DFT results

Crystal, Symmetry, System, Method, Calculated Eg^dir [eV]
CdZn5Se4Te2, P31m, +1.6% biaxial strain in the (0001) plane, WC, 0.722